First-principles data

When an In atom (bonded to 5 O and 1 H; to 5 O without the defect; 2.05 Å from the defect) at interstitial H (charge -1; as H on metal; nearest metals In at 1.8 Å, In at 2.0 Å, Zn at 3.0 Å, Zn at 3.0 Å and Zn at 3.2 Å) in amorphous In-Ga-Zn oxide (In:Ga:Zn = 1:1:4) is calculated with r2SCAN meta-GGA (remark: not checked against measurements; a learned potential made the glass; usually not the lowest form at this charge; includes a lasting rearrangement of the glass; without the cell's charged background, about 0.2 eV higher per unit of positive charge; with the core hole its sign may differ), the initial-state In 1s binding-energy shift (relative to its element's mean in the defect-free film) is 0.29 eV and the initial-state In 1s binding-energy shift (relative to the same atom without the defect) is 0.17 eV.
When the reaction SiH2SiH2* → 2 SiH2* on Si-terminated C49-TiSi2(021) (axes a < c < b) is calculated with r2SCAN+rVV10//rev-vdW-DF2 (remark: the same calculation in rev-vdW-DF2 missed its lab check; the saddle has no imaginary mode on a rigid slab; an earlier saddle may be higher), the activation barrier from the adsorbed reactant is 0.87 eV.
When the fcc-Cu(111)/FeB-structured HfSi(010) heterointerface (listed from the bottom up, matched at 12:2 surface cells, strained by up to 2.3%, each crystal's close-packed rows turned from the last one's by 1°) is calculated with DFT (PBEsol) (remark: the same calculation in r2SCAN missed its lab check; an idealized interface), the work of adhesion (between the lower Cu and the upper HfSi) is 2.86 J/m².
When the SiCl4 adsorbate on the Si termination of hexagonal MoSi2(10-11) is calculated with optB88-vdW//rev-vdW-DF2 (remark: the same calculation in rev-vdW-DF2 missed its lab check on binding energies), the harmonic free energy of adsorption at 10 Pa (200 °C) is 0.64 eV, the harmonic free energy of adsorption at 10 Pa (300 °C) is 0.87 eV and the harmonic free energy of adsorption at 10 Pa (400 °C) is 1.09 eV.
When H interstitial in low-density amorphous InGaZnO4 (4.75 g/cm³) (charge +1, as a hydroxyl whose O is bonded to Ga at 1.96 Å, In at 2.20 Å, In at 2.49 Å, with the next O 1.8 Å from H) is calculated with r2SCAN meta-GGA (remark: a learned potential made the glass; this method's wavenumbers just missed their lab check), the harmonic O-H stretch wavenumber is 3381 cm-1, the O-H bond length is 0.982 Å and the Bader charge of H is 0.63 e.
When gaseous SnCl(OEt)⁺ (doublet, cation of: chloro(ethoxo)tin) is calculated with ωB97X-D3(BJ), the zero-point energy is 1.837 eV.
We ran r2SCAN on r2SCAN+rVV10 geometries on intact adsorbed benzotriazole on hydroxylated m-HfO2(-111) with terminal and bridging OH coverages of 2.3 and 2.3 nm⁻² (coverage 0.76 per nm²) and found that its shift of the vacuum level by the adsorbate (relative to the adsorbate-free surface) is -0.79 eV.
When SrGaGe (P63/mmc) (r2SCAN structure) is calculated with LAK + Boltzmann transport with a constant relaxation time (remark: the same calculation in r2SCAN missed its lab check on Hall coefficients for a constant mean free path; the mean Hall coefficient's sign depends on the scattering that is assumed), the ordinary weak-field Hall coefficient at 295 K (negative if electron-like) (field along a) is -4.27 ×10⁻¹⁰ m³/C, the ordinary weak-field Hall coefficient at 295 K (negative if electron-like) (field along c) is -2.60 ×10⁻¹⁰ m³/C and the ordinary weak-field Hall coefficient at 295 K (negative if electron-like) (averaged over directions) is -3.71 ×10⁻¹⁰ m³/C.
When a Zn atom (bonded to 3 O; 2.84 Å from the defect) at interstitial H (charge +1; as a hydroxyl; nearest metals In at 2.6 Å, In at 2.7 Å, In at 2.7 Å, Zn at 2.8 Å and Ga at 3.2 Å) in amorphous mixed oxide of indium, gallium and zinc in the atomic proportions 2:1:1 is calculated with HSE06 on r2SCAN geometries (remark: such values missed their lab check; a learned potential made the glass), the quadrupole coupling C_Q of ⁶⁷Zn is 61.2 MHz.
We ran optB88-vdW//rev-vdW-DF2 on the reaction H2O* + O* → 2 OH* on N-terminated ε-TaN(10-11) (remark: the same calculation in rev-vdW-DF2 missed its lab check) and found that its activation barrier from the separately adsorbed reactants is 0.41 eV.
We ran a collision-limit estimate on CCSD(T)//PBE0-D3(BJ) with Lindemann falloff on the gas-phase reaction Hdmap → CH3NCH2CH(CH3)OH + CH3 (Hdmap: 1-dimethylamino-2-propanol) (remark: not checked against measurements) and found that its log10 of an upper bound on the rate constant in s⁻¹ (300 °C, in 100 Pa of N2) is -10.0.
We ran r2SCAN + Boltzmann transport with a constant relaxation time on L12 PdCu3 (Pm-3m) (r2SCAN structure) (remark: this method missed its lab check on Hall coefficients for a constant mean free path) and found that its ordinary weak-field Hall coefficient at 295 K (negative if electron-like) is -0.829 ×10⁻¹⁰ m³/C.
We ran r2SCAN meta-GGA on interstitial Al in CuAl2 (I4/mcm) (having pushed one Cu off its site) and found that its relaxation volume (192-site supercell) is 24.9 Å³ and its distance from the defect atom to the nearest Cu atom is 2.37 Å.
When the initial uptake of MoOCl4 after the inhibitor (dimethylamino)trimethylsilane (100 Pa; a layer with a one-molecule gap in each cell wherever it stays) on bare W(110) as against amorphous SiO2 with 4.1 × 10¹⁴ OH/cm² (precursor at 10 Pa) is calculated with transition-state theory on r2SCAN+rVV10 (no better than guessing on published processes) (remark: this method missed its lab check on sticking probabilities; first steps on ideal surfaces, not a film's selectivity; one patch of a glass that a learned potential made; the slab has a lower form; this approach missed its lab check on selectivity; uptake on W(110) may be too high), the log10 of the uptake rate on W(110) over that on SiO2 (250 °C) is 7.3.
When the gas-phase reaction BiH2(OtBu) → BiH2 + OtBu is calculated with a collision-limit estimate on r2SCAN-D4//PBE0-D3(BJ) (remark: not checked against measurements), the log10 of an upper bound on the high-pressure rate constant in s⁻¹ (200 °C) is -5.2, the log10 of an upper bound on the high-pressure rate constant in s⁻¹ (300 °C) is -1.1 and the log10 of an upper bound on the high-pressure rate constant in s⁻¹ (400 °C) is 1.7.
We ran r2SCAN+rVV10 on the reaction Si-CH3 + H2S → Si-SH + CH4 of one molecule with one Si-CH3 bond in hydrogenated a-SiCN containing 39 atom % H (Si36N22C28H54 supercell) (at one 1.87 Å bond picked as typical, with the attacked Si bonded to 1 H and 3 C, and the leaving C to 3 H and 1 Si at angles of 105°, 113° and 114° to the bond, with the molecule beside it, before it reacts) (remark: the glass is a bond-switching model) and found that its distance from the attacked Si to the leaving C is 1.88 Å, its distance from the attacked Si to the molecule's S is 4.01 Å, its distance from the molecule's S to the transferred H is 1.34 Å and its distance from the leaving C to the transferred H is 2.62 Å.